Computed values

Task: estimate the PET-OMAD-S (machine-learned potential) result for Ge on the As site (site 3 of 4) in Al<sub>3</sub>As<sub>4</sub>In<sub>3</sub>N<sub>2</sub> in P3m1 (substitution level 1/12).
Answer: substitution energy 1.73 eV

Q: What does HSE give for Al on the Sn site in BiPd<sub>9</sub>Sn<sub>2</sub> in P4/mmm (substitution level 1/4)?
A: The substitution energy is -0.55 eV.

Task: estimate the HSE06+D3(BJ) result for As on the S site (next to 2 Sn and 1 Ta) in S<sub>4</sub>Se<sub>4</sub>Sn<sub>3</sub>Ta in P2/m (substitution level 1/8).
Answer: substitution energy 1.67 eV

Q: What does GGA-PBEsol give for Y on the Sr site in NPtSbSr<sub>2</sub> in P4/mmm (substitution level 1/12)?
A: The substitution energy is -0.15 eV.

Q: What does SOGGA give for Nb substituting for Hf in ScHfPt4Al2 in P-6m2 (1 in 4) (remark: doubtful)?
A: The substitution energy is 1.39 eV.

Task: estimate the PET-OMat-S (machine-learned potential) result for Ni substituting for Co in CoAuSn2 in P-3m1 (1 in 9).
Answer: substitution energy -0.33 eV

Q: What does GGA-PBEsol give for Ti substituting for V in VTa4NbC6 in P3m1 (1 in 4)?
A: The substitution energy is -1.17 eV.

Q: What does MS-B86bl give for Te on the S site in AgCd<sub>2</sub>S<sub>4</sub>Tl in I-42m (substitution level 1/16) (remark: doubtful: it includes the strain energy of another functional's geometry)?
A: The substitution energy is 0.23 eV.